Calculated properties

| Crystal | Space group | Functional | Calculated band gap [eV] |
|---|---|---|---|
| V3NbC3Si | Immm | LAK | 0.00 |